First-principles data

At the r²SCAN with HSE06's shift level, non-crystalline Ge$_{0.3}$Te$_{0.7}$ (remark: a learned potential made the glass) shows an optical constant n at 1550 nm of 4.434. According to r²SCAN with HSE06's shift, non-crystalline BaO-ZrO$_2$-HfO$_2$ (34 mol% ZrO$_2$ and 30 mol% HfO$_2$, balance BaO) (remark: a learned potential made the glass) has a theoretical band gap energy by the Tauc method of 5.23 eV and an optical constant n at 633 nm of 1.981. At the r²SCAN+rVV10 level, non-crystalline Li$_2$O-doped SiO$_2$ (9.3 mol% Li$_2$O) (remark: a learned potential made the glass) shows a density of 2.272 g cm⁻³, an elastic modulus of 68.7 GPa, an average cation coordination number of 3.96, an avg. bond length of 1.682 Å and a formation energy E$_f$ of -2.90 eV/atom. According to r2SCAN meta-GGA, amorphous Si87Al13 oxynitride with 61% N (remark: a learned potential made the glass) has a low-frequency dielectric constant of 7.34. According to r²SCAN+rVV10, non-crystalline Ga$_2$O$_3$/SiO$_2$-doped In$_2$O$_3$ (15.2 mol% Ga$_2$O$_3$ and 9.5 mol% SiO$_2$) (remark: a learned potential made the glass) has a density of 6.429 g cm⁻³, an elastic modulus of 110 GPa, an average cation coordination number of 5.42, an avg. bond length of 2.101 Å and a formation energy E$_f$ of -1.88 eV/atom. According to r²SCAN with HSE06's shift, non-crystalline Hf$_{0.63}$Zr$_{0.16}$Sc$_{0.14}$Y$_{0.07}$O$_{1.55}$N$_{0.23}$ (remark: a learned potential made the glass) has a theoretical band gap energy by the Tauc method of 4.00 eV and an optical constant n at 633 nm of 2.182. At the r²SCAN+rVV10 level, non-crystalline Al$_2$O$_3$-Ta$_2$O$_5$-ZrO$_2$ (16.5 mol% Ta$_2$O$_5$ and 16.5 mol% ZrO$_2$, balance Al$_2$O$_3$) (remark: a learned potential made the glass) shows a density of 4.644 g cm⁻³, an elastic modulus of 143 GPa, an average cation coordination number of 4.96, an avg. bond length of 1.882 Å and a formation energy E$_f$ of -3.21 eV/atom. At the r2SCAN meta-GGA level, non-crystalline Ga$_2$O$_3$-doped SnO$_2$ (17 mol% Ga$_2$O$_3$) (remark: a learned potential made the glass) shows a low-frequency dielectric constant of 13.4. At the r2SCAN meta-GGA level, amorphous Ge44As20Te36 (remark: a learned potential made the glass) shows a low-frequency dielectric constant of 24.2. According to r²SCAN with HSE06's shift, non-crystalline SiO$_2$-Al$_2$O$_3$-P$_2$O$_5$ (21.5 mol% Al$_2$O$_3$ and 12.8 mol% P$_2$O$_5$, balance SiO$_2$) (remark: a learned potential made the glass) has a theoretical band gap energy by the Tauc method of 6.97 eV and an optical constant n at 633 nm of 1.497. According to r2SCAN meta-GGA, non-crystalline La$_2$O$_3$-doped HfO$_2$ (5.8 mol% La$_2$O$_3$) (remark: a learned potential made the glass) has a low-frequency dielectric constant of 19.8. According to r2SCAN meta-GGA, non-crystalline Ga$_2$O$_3$-SnO$_2$ (45 mol% SnO$_2$, balance Ga$_2$O$_3$) (remark: a learned potential made the glass) has a low-frequency dielectric constant of 12.6. According to r²SCAN with HSE06's shift, non-crystalline SiO$_2$-P$_2$O$_5$-Al$_2$O$_3$ (18.7 mol% P$_2$O$_5$ and 14.7 mol% Al$_2$O$_3$, balance SiO$_2$) (remark: a learned potential made the glass) has a theoretical band gap energy by the Tauc method of 7.29 eV and an optical constant n at 633 nm of 1.472. At the r²SCAN with HSE06's shift level, non-crystalline Te$_{51}$Ge$_{26}$Si$_{23}$ (remark: a learned potential made the glass; this method failed a lab check: Tauc gap, between like materials) shows a theoretical band gap energy by the Tauc method of 0.801 eV. According to r2SCAN meta-GGA, non-crystalline Ta$_2$O$_5$-doped HfO$_2$ (2.6 mol% Ta$_2$O$_5$) (remark: a learned potential made the glass) has a low-frequency dielectric constant of 19.6. According to r²SCAN+rVV10, non-crystalline Zn$_{0.54}$Ga$_{0.23}$In$_{0.23}$O$_{1.23}$ (remark: a learned potential made the glass) has a density of 5.744 g cm⁻³, an elastic modulus of 92.0 GPa, an average cation coordination number of 4.53, an avg. bond length of 2.008 Å and a formation energy E$_f$ of -1.70 eV/atom. At the r²SCAN with HSE06's shift level, non-crystalline In$_2$O$_3$-GeO$_2$ (45 mol% GeO$_2$, balance In$_2$O$_3$) (remark: a learned potential made the glass) shows an optical constant n at 633 nm of 2.018. According to r²SCAN+rVV10, amorphous Sn49Al40In11 oxide (remark: a learned potential made the glass) has a density of 5.595 g cm⁻³, an elastic modulus of 145 GPa, an average cation coordination number of 5.42, an avg. bond length of 1.992 Å and a formation energy E$_f$ of -2.28 eV/atom. At the r2SCAN meta-GGA level, non-crystalline As$_{44}$Se$_{36}$Ga$_{20}$ (remark: a learned potential made the glass) shows a low-frequency dielectric constant of 13.4. According to r2SCAN meta-GGA, non-crystalline Al$_{0.64}$Si$_{0.36}$O$_{1.31}$N$_{0.25}$ (remark: a learned potential made the glass) has a low-frequency dielectric constant of 7.49. According to r²SCAN with HSE06's shift, non-crystalline Si$_{0.89}$B$_{0.11}$ (2.267 g/cc) (remark: a learned potential made the glass; this method failed a lab check: refractive index) has an optical constant n at 633 nm of 4.204. According to r²SCAN+rVV10, non-crystalline Al$_2$O$_3$-HfO$_2$-La$_2$O$_3$ (32.6 mol% Al$_2$O$_3$ and 12.3 mol% La$_2$O$_3$, balance HfO$_2$) (remark: a learned potential made the glass) has a density of 6.377 g cm⁻³, an elastic modulus of 127 GPa, an average cation coordination number of 5.61, an avg. bond length of 2.082 Å and a formation energy E$_f$ of -3.52 eV/atom. According to r2SCAN meta-GGA, non-crystalline Si$_{0.4}$C$_{0.05}$N$_{0.55}$ (2.630 g/cc) (remark: a learned potential made the glass) has a low-frequency dielectric constant of 8.13. At the r2SCAN meta-GGA level, a-Fe$_{68}$Co$_{22}$B$_{10}$ (remark: a learned potential made the glass) shows a density of 7.733 g cm⁻³, a mean coordination number (MCN) of 12.5, an avg. bond length of 2.520 Å and a formation energy E$_f$ of 0.0599 eV/atom. At the r2SCAN meta-GGA level, non-crystalline HfO$_2$-SiO$_2$ (44 mol% SiO$_2$, balance HfO$_2$) (remark: a learned potential made the glass) shows a low-frequency dielectric constant of 10.1. According to r2SCAN meta-GGA, non-crystalline La$_2$O$_3$-doped TeO$_2$ (15.6 mol% La$_2$O$_3$) (remark: a learned potential made the glass) has a low-frequency dielectric constant of 17.5. According to r2SCAN meta-GGA, non-crystalline HfO$_2$-SiO$_2$-ZrO$_2$ (16 mol% SiO$_2$ and 13 mol% ZrO$_2$, balance HfO$_2$) (remark: a learned potential made the glass) has a low-frequency dielectric constant of 15.0. According to r2SCAN meta-GGA, a-Mo$_{76}$B$_{24}$ (remark: a learned potential made the glass) has a density of 9.189 g cm⁻³, a mean coordination number (MCN) of 12.1, an avg. bond length of 2.706 Å and a formation energy E$_f$ of 0.0607 eV/atom. According to r²SCAN+rVV10, non-crystalline Si–C–N–H (20 at.% Si, 30 at.% C, 10 at.% N and 40 at.% H, 2.137 g/cc) (remark: a learned potential made the glass) has an elastic modulus of 124 GPa, a mean coordination number (MCN) of 3.71, an avg. bond length of 1.782 Å, a formation energy E$_f$ of -0.154 eV/atom and a pressure P of 2.8 GPa. At the r²SCAN+rVV10 level, non-crystalline La$_2$O$_3$-BaO (49.3 mol% La$_2$O$_3$, balance BaO) (remark: a learned potential made the glass) shows a density of 5.756 g cm⁻³, an elastic modulus of 54.4 GPa, an average cation coordination number of 5.82, an avg. bond length of 2.520 Å and a formation energy E$_f$ of -3.37 eV/atom. According to r²SCAN with HSE06's shift, amorphous Al40Si25P20Ti15 oxide (remark: a learned potential made the glass) has a theoretical band gap energy by the Tauc method of 4.74 eV and an optical constant n at 633 nm of 1.622. According to r²SCAN with HSE06's shift, non-crystalline Se$_{41}$As$_{35}$Sb$_{24}$ (remark: a learned potential made the glass; this method failed a lab check: Tauc gap, between like materials) has a theoretical band gap energy by the Tauc method of 1.12 eV.